DFT results

Crystal, Case, Theory, Remark, Long-range migration barrier from the deepest site (charge +2) [eV]
vacant O site in low-density amorphous InGaZnO4 (mass density 5.24 g/cm³), "168-atom supercell, sample 6", HISS, a learned potential made the glass; not checked against measurements; corrected for the glass's own relaxation, 2.08